Task: estimate the PBEsol result for CsHf8Zr4N16 (R-3m).
Answer: total magnetic moment per atom 0.00 Bohr magnetons per atom

Q: What does r2SCAN+rVV10 give for Cs6Li6Sc47In37Te96 (P-3m1)?
A: The total magnetic moment per atom is 0.00 Bohr magnetons per atom.

Task: estimate the r2SCAN result for Ba2MgB6O12 (R-3).
Answer: total magnetic moment per atom 0.00 Bohr magnetons per atom

Q: What does r2SCAN give for CdGa35N36 (No. 156) (remark: the magnetic order is undecided)?
A: The total magnetic moment per atom is 0.01 Bohr magnetons per atom.

Q: What does r2SCAN give for RaBaTi2Si3O12 (No. 198)?
A: The total magnetic moment per atom is 0.00 Bohr magnetons per atom.

Task: estimate the r2SCAN+rVV10 result for Eu3PtCl3 (No. 214).
Answer: total magnetic moment per atom 3.14 Bohr magnetons per atom

Q: What does r2SCAN give for Rh2TiIn (No. 139)?
A: The total magnetic moment per atom is 0.00 Bohr magnetons per atom.

Q: What does r2SCAN give for KLu2Te4 (No. 166)?
A: The total magnetic moment per atom is 0.00 Bohr magnetons per atom.

Task: estimate the r2SCAN+rVV10 result for BaSr2GeO4(O2) (Cmc21).
Answer: total magnetic moment per atom 0.00 Bohr magnetons per atom

Task: estimate the r2SCAN result for Sc4Ru2ZnGa (No. 123).
Answer: total magnetic moment per atom 0.00 Bohr magnetons per atom

Q: What does r2SCAN give for Zr7PtB8N2 (No. 187)?
A: The total magnetic moment per atom is 0.00 Bohr magnetons per atom.

Q: What does r2SCAN+rVV10 give for ordered Mg0.5Cd0.5InI3 (No. 11)?
A: The total magnetic moment per atom is 0.00 Bohr magnetons per atom.

Task: estimate the r2SCAN+rVV10 result for Sn4Se7 (R-3).
Answer: total magnetic moment per atom 0.00 Bohr magnetons per atom

Q: What does r2SCAN give for Co28Ni (No. 217)?
A: The total magnetic moment per atom is 1.79 Bohr magnetons per atom.

Q: What does HSE06 give for Ga2ZrSe4 (No. 156)?
A: The total magnetic moment per atom is 0.00 Bohr magnetons per atom.

Q: What does r2SCAN+rVV10 give for LaPdSb (P63/mmc)?
A: The total magnetic moment per atom is 0.00 Bohr magnetons per atom.